Simulation summary

- MoN in P63mc, from an initial WZ structure: LDA calculated band gap 0.00 eV [experiment: MoN (phase not stated): band gap = 0 eV (a metal, no gap)]
- ScBCO, nanosheet, cell parameters taken from GaBCO: HSE06 calculated band gap 0.78 eV
- Sn6SSe3Te2 in Cm, cell parameters taken from Ge6SSe3Te2: PBEsol calculated band gap 0.00 eV
- Al3BiO6 in Cm: HSE06@PBE calculated band gap 2.56 eV
- Hg2Pb2SeTe3 in Cm: HSE06 calculated band gap 1.10 eV
- Al4P2AsSb in Cm, +1.5% strain applied along the [010] axis: PBE0@PBE calculated band gap 2.14 eV
- ZrPtS4 in C2/m, +1.6% uniaxial strain along [001], other dimensions held: PBE0@PBE calculated band gap 1.80 eV
- BiInO2S in I4mm: r²SCAN calculated band gap 0.72 eV
- Sc3InO6 in Cm, cell parameters taken from InGa3O6: PBE calculated band gap 3.68 eV
- MoSeTe in P-3m1, +3% biaxial strain in the (0001) plane: HSE06@PBE calculated band gap 0.71 eV
- SiIn in I-4m2, at p = 1.5 GPa: PBE calculated band gap 0.00 eV
- Sn5Pb5S6Te4 in Cm, under biaxial strain of -2.4% in the (100) plane: PBE (remark: doubtful: the gap is so narrow that the bands may be crossed or inverted) calculated band gap 0.11 eV
- PtTiSi4 in Amm2: PBEsol calculated band gap 0.00 eV
- Cu2CaO2 in I41/amd, +1.6% strain applied along the [110] axis: LDA calculated band gap 1.25 eV
- Cd8S3Se5 in P2/m: HSEsol calculated band gap 0.44 eV
- ZnMgO2 in P-4m2, under biaxial strain of +2% in the (001) plane: GW (G0W0 from PBE) calculated band gap 3.54 eV [experiment: Mg0.5Zn0.5O (alloy): band gap = 4.5 eV (film)]